Calculated properties

Ca4PtSn3 [Pmm2]; DFT-r2SCAN; platinum electric field gradient (Vzz): -13.1 ×10²¹ V/m²; asymmetry parameter of the electric field gradient at Pt: 0.27
CuAs3O8 [C2/m], holes; HSE06+SOC (remark: The holes are so heavy that they may hop rather than move in bands, which the calculation assumes); 900 K Seebeck coefficient when doped to 1e+18 carriers per cubic centimeter: -439 uV/K; 900 K Seebeck coefficient when doped to 1e+19 carriers per cubic centimeter: 386 uV/K; 900 K Seebeck coefficient when doped to 1e+20 carriers per cubic centimeter: 418 uV/K; 900 K Seebeck coefficient when doped to 1e+21 carriers per cubic centimeter: 218 uV/K
MnTa4Se8 [F-43m]; r2SCAN+SOC; manganese orbital moment m_orb for S ∥ c: 0.012 μB; orbital moment of Mn for a-axis magnetisation: 0.013 μB
Ru2AgCsO8 [#148]; DFT-HSE06; max abs(m) in Ru atomic spheres: 0.46 μB; max abs(m) in O atomic spheres: 0.11 μB
Mg3Al14O24 [Cm], interstitial Al, in the growth that favours it most; r2SCAN with HSE06 band edges (remark: further charges may be stable); defect formation energy at the valence band maximum (q = +3): -11.86 eV
BaAuSn2Ge [I4mm]; DFT-r2SCAN; magnitude of the Au quadrupole coupling constant: 75.4 MHz; highest zero-field quadrupole resonance frequency of the Au nuclei: 37.7 MHz
beta-LiAsSe2, missing selenium atom (VSe), site at 0.01 0.26 0.52, multiplicity 4, Wyckoff letter a; DD-RSH-CAM (remark: further charges may be stable); double donor level (+1/+2) above Ev: 0.62 eV; double donor level (+1/+2) below Ec: 0.77 eV
In5Ga6 [C2/m]; DFT-r2SCAN; E_hull: 75 meV atom⁻¹